First-principles data

TaMnB4 [P6/mmm, No. 191], neutral V_B, periodic cell with 48 atoms by HSE06 => density of states within about 0.4 eV of the Fermi energy 0.186 states/eV per atom, DOS spin polarization near E_F 10.60 %, maximum local spin moment 3.591 μB
Ge2Si3C3 [Pm, No. 6], N_C (site 1 of 3), 1/12 substitution by LDA => density of states within about 0.4 eV of the Fermi energy 0.165 states/eV per atom
CaIrAlGa5 [P4mm, No. 99] by r2SCAN => density of states within about 0.4 eV of the Fermi energy 0.324 states/eV per atom, mixing enthalpy with respect to P4/mmm CaIrGa6 and P4/mmm CaIrAl6 53.28 meV atom⁻¹
Sc4Zr [C2/m, No. 12] by HSE06 => density of states within about 0.4 eV of the Fermi energy 1.131 states/eV per atom
Hf2ZrCN2 [C2/m, No. 12], O_N, 1/10 substitution by r2SCAN => density of states within about 0.4 eV of the Fermi energy 0.258 states/eV per atom
ZrCu4Al [F-43m, No. 216], Si_Al, 1/4 substitution by r2SCAN => density of states within about 0.4 eV of the Fermi energy 0.571 states/eV per atom
Co2Te2ClBr [Pmm2, No. 25], neutral V_Te (site 2 of 2), periodic cell with 24 atoms by BEEF-vdW (remark: doubtful) => density of states within about 0.4 eV of the Fermi energy 0.649 states/eV per atom
In2Se [P21/m] by PBEsol => density of states within about 0.4 eV of the Fermi energy 0.304 states/eV per atom, Voigt–Reuss–Hill shear modulus 18.92 GPa, modulus of elasticity (Hill average) 48.82 GPa, isotropic Poisson ratio (VRH) 0.290, longitudinal wave velocity of the polycrystalline aggregate 3.116 km s⁻¹, polycrystalline transverse sound velocity 1.694 km s⁻¹
Pt4GaSi [P4/mmm, No. 123], neutral V_Si, periodic cell with 24 atoms by PBEsol => density of states within about 0.4 eV of the Fermi energy 0.334 states/eV per atom
Zr5S8 [R-3m, No. 166], neutral V_Zr (site 2 of 3), periodic cell with 26 atoms by GFN1-xTB (tight binding) => density of states within about 0.4 eV of the Fermi energy 1.611 states/eV per atom
CrB-type NbB, Pd_Nb, 1/14 substitution by HSE06 => density of states within about 0.4 eV of the Fermi energy 0.240 states/eV per atom
Hf3SnS4Se2Te2 [Cm, No. 8] by r2SCAN+D3(BJ) => density of states within about 0.4 eV of the Fermi energy 0.162 states/eV per atom, mixing enthalpy with respect to Pm Hf2S2SeTe and Pm Sn2S2SeTe 28.23 meV atom⁻¹
HfZr2Co [Cmc2_1, No. 36] by HSE12s => density of states within about 0.4 eV of the Fermi energy 0.947 states/eV per atom, mixing enthalpy with respect to Cmcm Zr3Co and Cmcm Hf3Co 4.214 meV atom⁻¹
Ni5GeSi [P4/mmm, No. 123] by HISS => density of states within about 0.4 eV of the Fermi energy 0.167 states/eV per atom
TiRu2IrCo4 [C2/m, No. 12], neutral V_Ti, periodic cell with 32 atoms by r2SCAN => density of states within about 0.4 eV of the Fermi energy 0.932 states/eV per atom, DOS spin polarization near E_F -29.59 %, maximum local spin moment 1.890 μB
TaGe2 [P6222] by MS-B86bl => density of states within about 0.4 eV of the Fermi energy 0.319 states/eV per atom